Simulation summary

Q: What does DFT-LDA give for SrSbO2Cl in Cmcm (remark: doubtful)?
A: The directionally averaged hole effective mass (harmonic mean) is 2.474 m_0.

Q: What does PET-MAD-S 1.6+D3(BJ) (machine-learned potential) give for K2SBr6 in Fm-3m?
A: The ΔHf is -1.12 eV/atom.

Q: What does HSE06 hybrid DFT give for the (110) Sr2PtH6 surface in Cmce (7.7 Å film)?
A: The ionization energy is 4.52 eV.

Q: What does r2SCAN meta-GGA give for a Sn substitutional on In (SnIn) in WPt6In in P4/mmm (1 in 4)?
A: The DOS within ~0.4 eV of EF is 0.643 states/eV per atom.

Task: estimate the DFT (PBEsol) result for the (100) surface of Li2PtF6 in P42/mnm (4.6 Å film).
Answer: calculated energy band gap 1.12 eV

Q: What does DFT-LDA give for alpha-MoB2 in P6/mmm?
A: The DOS within ~0.4 eV of EF is 0.488 states/eV per atom.

Q: What does DFT (PBEsol) give for a neutral vacancy on the Al sublattice (VAl) (next to 8 Al and 4 Mo) in Mo4NiCuAl10 in Pmmm (32-atom cell)?
A: The DOS within ~0.4 eV of EF is 0.633 states/eV per atom, the spin polarisation near the Fermi level is -17.00 %, the net spin magnetization integrated over the cell is 2.613 μ_B and the largest local magnetic moment (spin contribution) is 0.588 μ_B.

Task: estimate the OFR2 result for Hf5Zn2Ga in I4/mmm.
Answer: DOS within ~0.4 eV of EF 0.812 states/eV per atom